Task: estimate the r2SCAN+rVV10 result for a surface Ir atom (bonded to 9 Ir, and to Mg of the adsorbate; level with the adsorbate-free surface's top heavy atom; one of 2 alike) beside intact adsorbed MgCp2 on Ir(111) (clean surface) (adsorption density 0.98 nm⁻²) (remark: partly dissociated, with a bond stretched by over 18%).
Answer: lower end of the Ir–Ir bond-length range 2.67 angstrom, largest bond length d(Ir–Ir) 2.79 angstrom and interatomic distance of the Ir-Mg bond (substrate to adsorbate) 2.70 angstrom